DFT results

P3̄m1 PtSe₂(0001) deposited on P4̄m2 InGaSb₂(100) [zincblende (110)] was studied in r2SCAN+rVV10 (remark: this method failed a lab check: work of separation), where its ideal work of separation (W_sep) equals 0.25 J/m^2. Within r2SCAN+rVV10, P6₃/mmc Co(101̄0) deposited on R3̄m KYS₂(101̄1) (remark: this method failed a lab check: work of separation) is found to have an ideal work of separation (W_sep) of 1.10 J/m^2. Fm3̄m Na₂S(110) deposited on P2₁/c ZrO₂(111̄) was studied in r2SCAN+rVV10, where its ideal work of separation (W_sep) equals 0.64 J/m^2, its d_min (film–substrate) equals 2.30 angstrom and its interface dipole potential step ΔV equals -1.04 eV. I-42d CuGaS2(110) on F-43m BeSe(110) was studied in r2SCAN+rVV10, where its ideal work of adhesion equals 1.40 J/m^2, its closest approach of atoms across the junction equals 2.06 angstrom and its interfacial dipole shift equals 0.03 eV. Pm3̄m ScAl₃(111) deposited on P6₃/mmc Pm(0001) was studied in r2SCAN+rVV10, where its ideal work of separation (W_sep) equals 2.42 J/m^2, its d_min (film–substrate) equals 2.98 angstrom and its contact potential equals 1.06 eV. Within r2SCAN+rVV10, Tl(0001) on MoSi2(101) (molybdenum disilicide structure) is found to have a separation work of 1.48 J/m^2, an effective work of adhesion min(W_sep, 2γ_metal) of 0.94 J/m^2, an angle of contact of 0 ° and an interface spacing of 2.29 angstrom. Within r2SCAN+rVV10, P6₃/mmc La(0001) deposited on Pna2₁ BeSiN₂(100) (remark: this method failed a lab check: work of separation) is found to have an ideal work of separation (W_sep) of 2.68 J/m^2. Within r2SCAN+rVV10, F-43m InP(110) on I-42d CdSnAs2(110) is found to have an ideal work of adhesion of 1.48 J/m^2, a closest approach of atoms across the junction of 2.53 angstrom and an interfacial dipole shift of 0.05 eV. Fm-3m Au(110) on P-4m2 InGaAs2(100) [zincblende (110)] was studied in r2SCAN+rVV10 (remark: this method failed a lab check: work of separation), where its ideal work of separation (W_sep) equals 1.51 J/m^2. Pnma Co₂Si(100) deposited on I4̄2m Cu₂ZnGeSe₄(101) was studied in r2SCAN+rVV10 (remark: this method failed a lab check: work of separation), where its ideal work of separation (W_sep) equals 2.81 J/m^2. Fm-3m TaC(100) on Fm-3m CaS(100) was studied in r2SCAN+rVV10 (remark: this method failed a lab check: work of separation), where its ideal work of separation (W_sep) equals 0.64 J/m^2. I4mm Pb₂ZrTiO₆(110) [perovskite (100)] deposited on C2/c Li₃TaO₄(001) was studied in r2SCAN+rVV10, where its ideal work of separation (W_sep) equals 2.40 J/m^2, its d_min (film–substrate) equals 2.00 angstrom and its interface dipole potential step ΔV equals -0.69 eV. Ir(111) on a quartz-structured GeO₂(0001) substrate was studied in r2SCAN+rVV10 (remark: this method failed a lab check: a work of adhesion's change between two substrates), where its separation work equals 0.45 J/m^2, its effective work of adhesion min(W_sep, 2γ_metal) equals 0.45 J/m^2 and its angle of contact equals 148 °. I4/mcm Ta₅Si₃(110) deposited on Fm3̄m Cu(110) was studied in r2SCAN+rVV10, where its ideal work of separation (W_sep) equals 4.29 J/m^2, its d_min (film–substrate) equals 2.32 angstrom and its contact potential equals -0.43 eV. Within r2SCAN+rVV10, F4̄3m NiMnSb(111) deposited on P2₁/m MoTe₂(001) is found to have an ideal work of separation (W_sep) of 1.38 J/m^2, a d_min (film–substrate) of 2.51 angstrom and a contact potential of -0.82 eV. F4̄3m CdS(110) deposited on Cm ScAl₃N₄(010) [wurtzite (11-20)] was studied in r2SCAN+rVV10, where its ideal work of separation (W_sep) equals 1.00 J/m^2, its d_min (film–substrate) equals 2.20 angstrom and its interface dipole potential step ΔV equals 1.03 eV. Within r2SCAN+rVV10, Fm3̄m ZrB₁₂(110) deposited on Fd3̄m La₂Zr₂O₇(110) (remark: this method failed a lab check: work of separation) is found to have an ideal work of separation (W_sep) of 1.67 J/m^2. Within r2SCAN+rVV10, P6̄m2 WC(101̄0) deposited on P2₁/c LaVO₄(011) (remark: this method failed a lab check: work of separation) is found to have an ideal work of separation (W_sep) of 0.62 J/m^2. Within r2SCAN+rVV10, P6₃/mmc InSe(0001) deposited on P4̄m2 AlGaAs₂(100) [zincblende (110)] is found to have an ideal work of separation (W_sep) of 0.20 J/m^2, a d_min (film–substrate) of 3.45 angstrom and an interface dipole potential step ΔV of 0.00 eV. Within r2SCAN+rVV10, P6₃/mmc Ti₂AlN(0001) deposited on Fd3̄m LaPt₂(110) is found to have an ideal work of separation (W_sep) of 3.91 J/m^2, a d_min (film–substrate) of 2.40 angstrom and a contact potential of 1.51 eV. Within r2SCAN+rVV10, Cmcm Gd₃NbO₇(010) deposited on R3̄m KPrO₂(101̄4) is found to have an ideal work of separation (W_sep) of 1.12 J/m^2, a d_min (film–substrate) of 2.23 angstrom and an interface dipole potential step ΔV of 1.89 eV. P4/mmm Ba₂Nb₅O₉(001) deposited on P6̄m2 TaN(101̄0) was studied in r2SCAN+rVV10, where its ideal work of separation (W_sep) equals 2.00 J/m^2, its d_min (film–substrate) equals 2.20 angstrom and its contact potential equals -2.50 eV. I4/mcm Fe₂B(101) deposited on Cmcm TlI(010) was studied in r2SCAN+rVV10 (remark: this method failed a lab check: work of separation), where its ideal work of separation (W_sep) equals 0.76 J/m^2. Within r2SCAN+rVV10, P6₃mc MgTe(112̄0) deposited on Fm3̄m K₂S(110) is found to have an ideal work of separation (W_sep) of 0.51 J/m^2, a d_min (film–substrate) of 2.37 angstrom and an interface dipole potential step ΔV of 1.55 eV.